{"compound": "OH-terminated α-quartz SiO2(0001) (geminal silanols, 9.7 OH/nm²)", "system": "etch step (*O)SiF3 + CH3F(g) → *OCH3 + SiF4(g) (CH3F breaking the last Si-O back bond; once the site has reacted with 1 HF), 1.44 nm² cell", "method": "r2SCAN+rVV10", "remark": "not checked against measurements; a better way to the gas may need less; other bonds change too", "E_des of the gaseous product [eV]": 0.29}